compound  space group  system  method  result
FePtB₂  #38  in the unit cell of FeCoB₂  r2SCAN+rVV10  mean density of states in a window of roughly ±0.2 eV centred on EF 0.245 states/eV per atom; average Fermi velocity 5.270 10⁵ m/s; spin polarisation of the electronic states near the Fermi level 18.21 %; largest on-site spin moment 1.182 Bohr magnetons
HfTi2N  Cmmm  -  DFT-LDA  mean density of states in a window of roughly ±0.2 eV centred on EF 0.431 states/eV per atom; average Fermi velocity 3.593 10⁵ m/s